Computed values

| Formula | System | Theory | Remark | ⁷¹Ga C_Q [MHz] | ηQ |
|---|---|---|---|---|---|
| amorphous InGaZnO4 (cooled at 270 K/ps) | Ga atom (bonded to 4 O; 3.28 Å from the defect) at interstitial H (charge +1; as a hydroxyl; nearest metals Zn at 2.5 Å, In at 2.8 Å, In at 2.8 Å, Ga at 3.0 Å and In at 3.1 Å) | DFT-r2SCAN | such values missed their lab check; a learned potential made the glass | 18.9 | 0.86 |